According to hybrid DFT (HSE06), substitutional cobalt on the silicon site in 3C-SiC (No. 216) (3C polytype, charge 0, spin 1/2, about Cs symmetry, nucleus: C with 3 Si at 1.87 to 1.90 Å and 1 Co at 1.93 Å, 1.93 Å from the atom with the most spin, mean of 2 alike) has an isotropic ¹³C hyperfine coupling constant of -43.0 MHz, a b(¹³C) (where A∥ = a + 2b) of -15.2 MHz, an atomic spin population (Voronoi partitioning) of -0.166 electrons, a PAW-sphere s spin population of the atom of -0.009 electrons and a Np↑ − Np↓ in the atom's PAW sphere of -0.099 electrons.

At the ωB97M-V/SMD//B3LYP-D4 level, the aqueous cleavage of the Si-N bond of SiF3-N(CH3)2 (a cluster model of SiCN) by acid hydrolysis with H3O⁺ (3 further explicit waters, etchant at 1 mol/L, associative path) (remark: this method missed its lab check) shows an electronic energy change on forming the reactant complex from the isolated reactants of -24.5 kJ mol⁻¹, an electronic energy of the first transition state (Si–O bond formation with hydrogen transfer) with respect to the isolated reactants of -20.4 kJ mol⁻¹, an Eel(adduct intermediate) − Eel(separated reactants) of -117.0 kJ mol⁻¹, an electronic energy of TS2 (Si-N bond cleavage and H transfer) relative to the separated reactants of -50.8 kJ mol⁻¹ and a product complex (PC) electronic energy relative to infinitely separated reactants of -164.4 kJ mol⁻¹.

At the DFT (r2SCAN) level, an O atom (bonded to 3 In; to 4 In without the defect; 2.60 Å from the defect) at an O vacancy (charge +2; the missing O was bonded to 4 In; nearest metals In at 2.4 Å, In at 2.4 Å, In at 2.6 Å, In at 2.7 Å and In at 3.6 Å) in amorphous In-Zn oxide (In:Zn = 5:1) (remark: such values missed their lab check; a learned potential made the glass) shows a ¹⁷O QCC (C_Q) of 5.12 MHz and a quadrupole asymmetry parameter η of 0.35.

At the DFT (r2SCAN) level, Ca on Al's site in YAG (Y3Al5O12) (Ia-3d) (on the 16a site with 6 O neighbours at a mean 1.92 Å) shows a net atomic charge of Ca from Bader analysis, defect charge state +1 of 1.55 e and a net atomic charge of Ca from Bader analysis, defect charge state -1 of 1.53 e.

According to DFT (r2SCAN), substitutional hafnium on the indium site next to substitutional tungsten on the indium site in monoclinic InGaZnO4 (No. 10) (ordered cations, on the In site with 6 O neighbours (mean 2.19 Å) and the In site with 6 O neighbours (mean 2.19 Å), spin 1 μB at q = +3 and 2 μB at q = +2, metastable configuration at q = +3) (remark: the pair isn't bound at some charges; from an extrapolated curve; such values missed their lab check) has a relaxation energy in charge state +2, from the equilibrium geometry of charge state +3 of 0.76 eV and a Huang-Rhys parameter for charge state +2, from the relaxed geometry of charge state +3 of 19.

According to PBEsol on rescaled r2SCAN geometries, Cu on one Ir site paired with O displaced from the center of a second, vacant Ir site in cubic Ir (No. 225) (cell with 108 lattice sites, actual separation 1.92 Å, nominal site separation 2.72 Å, 2 bridging host atoms, O 2-fold coordinated to Ir) (remark: the same calculation in r2SCAN missed its lab check on indium's pairs in Cu and Ag; may include binding to the vacancy beside O) has a binding energy of the complex (positive if association is favoured) of 0.221 eV.

At the HSE06 on r2SCAN geometries level, a Zn atom (bonded to 4 O; 3.49 Å from the defect) at an O vacancy holding one H (charge -1; as H on metal; the missing O was bonded to 1 In and 2 Ga; nearest metals Ga at 1.9 Å, Ga at 2.0 Å, In at 2.3 Å, In at 3.0 Å and Zn at 3.5 Å) in amorphous 2:1:1 indium-gallium-zinc oxide (remark: such values missed their lab check; a learned potential made the glass; it may ionize in a larger cell; metals trap two of the electrons, and in HSE06 such forms are almost never as stable as charge +1) shows a zinc-67 quadrupolar coupling C_Q of 36.1 MHz.

At the transition-state theory with Eckart tunneling on ωB97M-V//ωB97X-D3(BJ) level, the gas-phase addition pathway from MoO2Cl2 + HBr to MoO(OH)BrCl2 (remark: not checked against measurements; may be far slower at low pressure) shows a base-10 logarithm of the high-pressure-limit probability of reaction per collision at 100 °C of -12.7, a base-10 logarithm of the high-pressure-limit probability of reaction per collision at 200 °C of -10.9, a base-10 logarithm of the high-pressure-limit probability of reaction per collision at 300 °C of -9.8 and a base-10 logarithm of the high-pressure-limit probability of reaction per collision at 400 °C of -8.9.

According to r2SCAN+rVV10, the reaction C2H5* + H* → C2H6(g) (recombinative desorption) at an adatom and the nearest rest atom (N-C2H5 and In-H) on InN(0001)-(2×2) with N_ad atoms on an otherwise H-covered surface (1.30 nm² surface cell) (remark: not checked against measurements) has a ΔEr to the adsorbed product state, prior to desorption of 1.43 eV.

According to DFT (r2SCAN), diffusion of N interstitials along the Σ3 (111) symmetric tilt boundary with [1-10] tilt axis in CsCl-type IrAl (remark: not checked against measurements) has a defect formation energy at the boundary minus that of the same defect in bulk IrAl of -2.30 eV.

At the RPBE level, α-MoB (remark: not checked against measurements) shows a SF, summed over both spins of 29.0 Å⁻², an average Fermi velocity of 6.07 ×10⁵ m/s and a g(EF), electronic density of states per atom at the Fermi level of 0.333 states/(eV atom).

According to r2SCAN on HSE06 geometries, substitutional silicon on the aluminum site next to an aluminum vacancy in wurtzite AlN (No. 186) (charge +1, spin 3/2, about C1 symmetry, nucleus: Si with 4 N at 1.70 to 1.79 Å, part of the defect, 5.02 Å from the atom with the most spin) (remark: the ground state is unsure) has an atomic spin population (Voronoi partitioning) of -0.001 electrons.

According to PW6B95-D3(BJ)//ωB97X-D3(BJ), the post-reaction complex of the gas-phase protolysis SiH2I2 + CH3C(O)OH → SiH2IOC(CH3)(O) + HI (singlet state) (remark: not checked against measurements) has an enthalpy minus the summed enthalpies of the isolated reactants, all at 298 K of -16.9 kJ mol⁻¹.

According to r2SCAN+rVV10//rev-vdW-DF2, SiH2I adsorbed on a MnP-type RhSi(011) slab (axes b < a < c), Si-terminated and precovered with 12.6 Si per nm² (surface cell area 1.58 nm²) (remark: the same calculation in rev-vdW-DF2 missed its lab check on clean surfaces; the search may have missed a lower arrangement of the layer) has a formation energy taking SiH4(g), HI(g) and H2(g) as reference states of -1.66 eV and an adsorption energy difference from the bare surface (positive if weaker) of 0.82 eV.

At the PBE0-D3(BJ)//ωB97X-D3(BJ) level, the gas-phase ion-pair formation e⁻ + MoO(NMe2) → MoO⁻ + NMe2⁺ (rearranged) + e⁻ (remark: not checked against measurements; a ground state's spin is unsure) shows a reaction threshold energy from thermochemistry at 0 K of 8.48 eV.

At the r2SCAN+rVV10 level, Sc_S in free-standing monolayer 2H-MoS2 (remark: a lower bound, as the guest's own compounds aren't counted; not checked against measurements) shows a defect formation energy in the neutral charge state, Mo-rich limit, hcp Sc reference of 0.33 eV and a defect formation energy in the neutral charge state, S-rich limit, hcp Sc reference of 1.72 eV.

According to HSE06 on r2SCAN geometries, an O atom (bonded to 1 In and 4 Zn at 1.97 to 2.31 Å) in amorphous 2:1:3 indium-gallium-zinc oxide (pristine, quenched model 3) (remark: such values missed their lab check; a learned potential made the glass) has a ¹⁷O QCC (C_Q) of -1.67 MHz.

According to RPBE, N diffusion along the coincidence interface of Ru(0001) with bcc Ta(110) (coincidence lattice with 6:5 surface cells, θ = 19.5°, ε(Ta) = 0.2%, -1.8%) (remark: the same calculation in r2SCAN missed its lab check; an idealized interface; the defect probably lies lower away from the interface; a lower state lies just beyond the searched zone) has a relative energy of interstitial N, referenced to the most stable N state there of 0.00 eV.

According to DD-PBE0 on HSE06 geometries, substitutional zinc on the indium site next to substitutional zinc on the indium site in c-In2O3 (charge -1, spin 1/2, on the In site with 6 O at a mean 2.18 Å and the In site with 6 O at a mean 2.19 Å, about C1 symmetry, nucleus: In with 6 O at 2.14 to 2.25 Å, 2.25 Å from the atom with the most spin) (remark: this charge is never the stable one) has a ¹¹⁵In nuclear quadrupole coupling constant of -60.3 MHz and an atomic spin population (Voronoi partitioning) of -0.009 electrons.

At the ωB97M-V/C-PCM//B3LYP-D4 level, Si–N bond cleavage in Si(OH)3-N(CH3)SiH3 (a cluster model of SiCN) by HF2⁻ in aqueous solution (3 additional explicit water molecules, 1 M etchant, associative mechanism) (remark: this method missed its lab check) shows a G_rel of the reactant complex (RC) at 25 °C, with the infinitely separated reactants set to zero of 3.2 kJ mol⁻¹, a Gibbs free energy of the first transition state (Si-F bond formation) relative to the separated reactants at 25 °C of 56.6 kJ mol⁻¹, a ΔG(INT) vs. separated reactants (adduct, 25 °C) of -0.2 kJ mol⁻¹, a ΔG(isolated reactants → transition state 2) for cleavage of the Si–N bond at 25 °C of 3.6 kJ mol⁻¹ and a Gibbs free energy of the product complex relative to the separated reactants at 25 °C of -35.2 kJ mol⁻¹.

At the RPBE//rev-vdW-DF2 level, CHOH adsorbed on the (10-15) surface of ruthenium precovered with 0.6 p-cymene per nm² (1.69 nm² cell, cymene: p-cymene) (remark: the same calculation in rev-vdW-DF2 missed its lab check on clean surfaces; the search may have missed a lower arrangement of the layer; the clean surface's cell may differ in width) shows an adsorption energy difference from the bare surface (positive if weaker) of -0.07 eV.

At the HISS level, O interstitial near the Si(001) interface with Si2N2O (0.6 Å from interface 2 into the Si, q = 0: bonded to 2 Si, q = -2: bonded to 2 Si) (remark: one site in one model; its rebonding leaves an atom further out short of a bond; the defect moves or rebonds away from this site; the same calculation in HSE06 missed its lab check) shows a spacing of the (q/q−1) and (q+1/q) charge transition levels, U_eff = ε(q/q−1) − ε(q+1/q), at q = -1 of -4.62 eV.

According to PBEsol on r2SCAN geometries, Ga migration by the vacancy mechanism in TiSi (Pnma) (on Si's site, paired with a vacancy of Si, axes b < c < a) (remark: not checked against measurements; activation energies built on it missed their lab check) has a migration barrier Em (∥ [100]) of 2.88 eV, an upper limit on the migration energy for diffusion in all three dimensions of 2.98 eV and a highest saddle-point energy for solute jumps, relative to the most stable solute–vacancy pair of 2.75 eV.

According to rev-vdW-DF2//r2SCAN+rVV10, the ligand transfer F* + AlH(CH3)2 → H* + AlF(CH3)2, which hands H to a top In atom (originally bonded to 6 F) on InF3(01-12) slab (1.17 nm² surface cell) (remark: r2SCAN+rVV10 missed its lab check on barriers; no saddle was found; the barrier from the intact adsorbed state is unknown) has an effective barrier including desorption, defined as the largest rise from any state to a later state of 1.58 eV.

At the r2SCAN+rVV10//rev-vdW-DF2 level, SiH3CH3 adsorbed on Si-terminated CoSi2(111) precovered with 1.3 iPr-amd per nm² (1.49 nm² cell, iPr-amd: N,N'-diisopropylacetamidinate) (remark: the same calculation in rev-vdW-DF2 missed its lab check on clean surfaces) shows an adsorption energy ΔE_ads (exothermic negative) of -0.26 eV.

According to rev-vdW-DF2, SiI3* → SiI2* + I* on δ-Ni2Si(100) (b < a < c), Ni-terminated, 13.4 Si nm⁻² precoverage (surface cell area 1.05 nm²) (remark: the surface itself rearranges) has an iodine-silicon distance in the activated complex (bond being broken) of 3.38 angstrom, a ν_imag of the transition state (magnitude, slab frozen) of 136 1/cm, a Q_ads^TS (Bader, net) of -0.43 e and a zero-point energy correction to the forward activation energy of -0.02 eV.

At the r2SCAN + T-matrix level, an interstitial cobalt atom in cubic diamond (C) (in the q = -1 charge state) (remark: not checked against measurements) shows a lowest phonon resonance frequency (sharp or broad resonance) in the scattering phase shifts of 6.0 THz.

At the PBEsol on r2SCAN geometries level, indium diffusion by exchange with a vacancy in hexagonal TaSi2 (No. 180) (substitutional on the Si site, paired with V_Si) (remark: not checked against measurements) shows a solute–vacancy binding enthalpy at 0 K (positive when the pair is bound) of 0.25 eV.

According to r2SCAN+rVV10, H-adsorbed β-Si3N4(10-10) (9.1 atoms/nm² added to the pristine surface) (1.32 nm² surface cell) (remark: a rebuilt layer, which a real surface needn't reach; from a provisional projection) has a mean ICOHP for H-Si pairs where the added H binds to 1 Si of -6.20 eV and a mean hydrogen–silicon bond order (ICOBI) for added hydrogen bound to 1 Si of 0.84.

At the HSE06 on r2SCAN geometries level, an O atom (neighbours Ga at 1.87 Å (which has 4 O), Ga at 1.88 Å (4 O), In at 2.16 Å (5 O); 2.72 Å from the defect) at an O vacancy (charge +2; the missing O was bonded to 2 In and 1 Ga; nearest metals In at 2.2 Å, Ga at 2.8 Å, In at 3.0 Å, Zn at 3.2 Å and Ga at 3.3 Å) in amorphous In-Ga-Zn oxide (In:Ga:Zn = 1:3:2) (remark: such values missed their lab check; a learned potential made the glass) shows a ¹⁷O QCC (C_Q) of 6.85 MHz and a quadrupole asymmetry parameter η of 0.17.

At the DFT (r2SCAN) level, a Ga atom (bonded to 4 O; 3.80 Å from the defect) at an O vacancy (charge +2; the missing O was bonded to 1 Ga and 2 Zn; nearest metals Zn at 1.8 Å, Ga at 2.4 Å, Zn at 2.5 Å, Zn at 2.7 Å and Ga at 2.8 Å) in amorphous 1:3:6 indium-gallium-zinc oxide (remark: such values missed their lab check; a learned potential made the glass; includes a lasting rearrangement of the glass) shows a ⁷¹Ga quadrupolar coupling constant C_Q of 15.9 MHz and a quadrupole asymmetry parameter η of 0.61.

At the DFT (r2SCAN) level, the 14 O atoms (those within 4 Å of the defect) at an O vacancy holding one H (charge -1; as H on metal; the missing O was bonded to 3 Ga; nearest metals Ga at 1.7 Å, Ga at 1.8 Å, Ga at 2.2 Å, Zn at 2.9 Å and Ga at 3.1 Å) in amorphous GaZnO_x (Ga/Zn = 2/1) (remark: not checked against measurements; a learned potential made the glass; metals trap two of the electrons; without the cell's charged background, about 0.2 eV higher per unit of positive charge) shows an average initial-state O 1s core-level binding energy shift relative to the same atoms in the defect-free structure of -0.17 eV.